DFT results

Compound  Case  Theory  Remark  Electron affinity χ [eV]
ordered WSe1.5S0.5  free-standing 2D crystal  DFT-PBE  -  3.62
NiClI  free-standing 2D crystal  LAK  doubtful  4.07
ZrPtS2Se2  sheet, +1.5% biaxial strain in its plane  DFT-r2SCAN  doubtful  4.97
Sb2Se2Te  free-standing 2D crystal, +2.25% uniaxial strain in its plane, at right angles to a shortest lattice vector  HSE06@PBE  -  4.65
BiCl3  free-standing 2D crystal, -1.6% uniaxial strain in its plane, at right angles to a shortest lattice vector  DFT (LDA)  -  4.51
MgSc2Se4  free-standing 2D crystal  DFT-PBE  -  4.22
PbI2  free-standing 2D crystal  DFT-PBE  -  3.95
W3S4Se2  free-standing 2D crystal  DFT-PBE  -  3.55
NaBiCl4  sheet, +1% biaxial strain in its plane  LAK  -  4.51
GaSe  free-standing 2D crystal, -1% uniaxial strain along a shortest lattice vector  PW91  -  4.01
ordered TiCl1.5Br1.5  free-standing 2D crystal  DFT-r2SCAN  doubtful  5.04
BSb  free-standing 2D crystal  HSE06@PBE  -  4.03
ordered W0.5Mo0.5S2  free-standing 2D crystal, +2% uniaxial strain in its plane, at right angles to a shortest lattice vector  DFT-PBE  -  4.30
ordered VSe1.5Te0.5  free-standing 2D crystal, on the lattice of Mo2Se3Te  DFT-PBE  doubtful  4.96
PbSe  free-standing 2D crystal  DFT-PBE  -  3.22
CaCl2  free-standing 2D crystal, +3% uniaxial strain in its plane, at right angles to a shortest lattice vector  DFT (LDA)  -  2.63
SnS  free-standing 2D crystal  DFT-HSE06  doubtful: the k-points may have missed a band edge, or a crossing of bands  2.82
ZrNBr  sheet  DFT (LDA)  -  4.80
SnSb2Te4  sheet  DFT-PBEsol  -  4.30
Bi2S3  free-standing 2D crystal, -2% biaxial strain in its plane  PBE0@PBE  -  4.56
Mo3S4Se2  free-standing 2D crystal  PBE0@PBE  doubtful  3.03
SnGeSb4Te8  sheet, -1% uniaxial strain along a shortest lattice vector  rev-vdW-DF2  -  4.20
PbTe  sheet  WC  -  4.27
GaTe  sheet, +4% uniaxial strain in its plane, at right angles to a shortest lattice vector, other dimensions held  HSE06@PBE  -  3.23